Simulation summary

When Ge-site As in Sc3CoIn3Ge2 (P31m, no. 157) (1 in 6) is calculated with r2SCAN+SOC, the average DOS within approximately ±0.4 eV of the Fermi level is 0.484 states/eV per atom. When Sn3Si5Ge8 (R3m) is calculated with EV93, the average DOS within approximately ±0.4 eV of the Fermi level is 0.043 states/eV per atom. When HfNbN2 (Pbcm, no. 57) is calculated with N12, the average DOS within approximately ±0.4 eV of the Fermi level is 0.322 states/eV per atom. When Bi substituting for Hf in HfTaSe2Te2 (P2/m) (1 in 4) is calculated with GGA-PBEsol, the average DOS within approximately ±0.4 eV of the Fermi level is 0.419 states/eV per atom. When Ti-site Zr (14-fold site) in Ti5Si4 (P41212, no. 92) (1 in 20) is calculated with r²SCAN, the average DOS within approximately ±0.4 eV of the Fermi level is 0.594 states/eV per atom. When a neutral native O interstitial in VGa2O4 (Imma, no. 74) (28-atom cell) is calculated with GGA-PBEsol (remark: doubtful: this method may have relaxed the cell to another structure than the given one), the average DOS within approximately ±0.4 eV of the Fermi level is 0.258 states/eV per atom and the highest spin moment of any atom is 1.707 μB. When Bi substituting for Ag in φ-AgIn2 (I4/mcm) (1 in 8) is calculated with GGA-PBEsol, the average DOS within approximately ±0.4 eV of the Fermi level is 0.387 states/eV per atom. We ran HSE on Au-site Li in AuInSn (P63mc, no. 186) (1 in 8) and found that its average DOS within approximately ±0.4 eV of the Fermi level is 0.349 states/eV per atom. We ran r²SCAN on Ta substituting for Y (14-fold site) in Y5Ir3 (P63/mcm) (1 in 20) and found that its average DOS within approximately ±0.4 eV of the Fermi level is 0.707 states/eV per atom. When a neutral Hf vacancy (next to 12 Co, 3 Cr and 1 Hf) in Hf3CrCo8 (R3m, no. 160) (36-atom cell) is calculated with r2SCAN+rVV10, the average DOS within approximately ±0.4 eV of the Fermi level is 0.890 states/eV per atom, the spin polarization P close to the Fermi level is -41.19 %, the M_tot per cell is 41.76 μB and the highest spin moment of any atom is 3.319 μB. We ran GGA-PBEsol on MgZrPd (P31m, no. 157) (remark: doubtful: the average over energy may be far from the value at the Fermi level itself, and can even change the other way) and found that its average DOS within approximately ±0.4 eV of the Fermi level is 0.856 states/eV per atom. We ran optPBE-vdW on Ru-site Ni (site 3 of 3) in Ru6RhAl7 (P4/mmm, no. 123) (16.7% Ni) and found that its average DOS within approximately ±0.4 eV of the Fermi level is 0.633 states/eV per atom.